DFT results

* trigonal NiFeTe2 (P-3m1): PBE+rVV10L (remark: doubtful: it includes the strain energy of another functional's geometry) heat of formation -0.04 eV per atom
* tetragonal scandium niobate (I4_1/a): PBE heat of formation -3.04 eV per atom
* rhombohedral CdPbTe2 (R-3m): PBE heat of formation -0.34 eV per atom
* orthorhombic ordered Cd0.75Zn0.25Te0.25Se0.75 (Amm2): r2SCAN heat of formation -0.71 eV per atom
* Ta2VC3 (I4/mmm): PBE (remark: doubtful: it includes the strain energy of another functional's geometry) heat of formation -0.56 eV per atom
* NbAsO5 (Pnma): PBE heat of formation -1.95 eV per atom
* cubic ordered HgTe0.25Se0.75 (P-43m): PBE+D4 heat of formation -0.13 eV per atom
* cubic SnHf3C4 (P-43m): PBE heat of formation 0.00 eV per atom
* orthorhombic lead sulfite (Pnma): PBEsol heat of formation -1.38 eV per atom; vs experimental value: formation enthalpy -657 kJ/mol (298.15 K)
* monoclinic ordered Hf0.5Zr0.5S2 (P2/m): vdW-DF-cx (remark: doubtful: it includes the strain energy of another functional's geometry) heat of formation -1.82 eV per atom
* hexagonal AlB3N4 (P-6m2): SCAN (remark: doubtful: it includes the strain energy of another functional's geometry) heat of formation -0.76 eV per atom
* rhombohedral ordered GeS1.5Se0.5 (R-3m): PBEsol heat of formation -0.22 eV per atom
* monoclinic ordered Hf0.75Ti0.25Te2 (P2/m): PBE+D3(BJ) heat of formation -0.79 eV per atom
* hexagonal VNbN2 (P-6m2): LDA (remark: doubtful: it includes the strain energy of another functional's geometry) heat of formation -1.48 eV per atom
* monoclinic ordered Bi2S1.5Te1.5 (Cm): optB86b-vdW (remark: doubtful: it includes the strain energy of another functional's geometry) heat of formation -0.33 eV per atom
* orthorhombic ordered Mg0.5Hg0.25Zn0.25O (Amm2): MACE-MPA-0 (machine-learned potential) heat of formation -1.81 eV per atom